First-principles data

gaseous Ni(OH)(iPr-amd) (name: (N,N'-diisopropylacetamidinato)(hydroxo)nickel) was studied in ωB97X-D3(BJ), where its d(Ni–O) equals 1.772 Å, its smallest nickel–nitrogen internuclear separation (central atom to ligand) equals 1.912 Å, its maximum centre-to-ligand Ni–N distance equals 2.066 Å, its N-Ni-N bond angle equals 67 degrees, its θ_min(N–Ni–O) equals 122 degrees and its widest angle at nickel between Ni–N and Ni–O bonds equals 171 degrees.